First-principles data

PBE0@PBE predicts that GaInO3(0001) surface (space group No. 148) (t_film = 18.8 Å) has an ionisation energy of 7.87 eV.
DFT-PBEsol predicts that ordered Ga0.5Al0.5P0.5Sb0.5 (space group No. 156) (remark: without LO-TO splitting) has a maximum zone-center phonon frequency (no LO-TO splitting) of 417 cm⁻¹.
DFT-PBE predicts that YInScAlN4(010) surface (space group No. 8) (t_film = 8.8 Å) has an electron affinity χ of 2.83 eV.
r2SCAN+D3(BJ) gives a neutral Se-on-P antisite in AlPSe4 (space group C2) (36-atom cell) a net spin magnetization integrated over the cell of 1 μ_B and a maximum atom-resolved spin moment of 0.138 μ_B.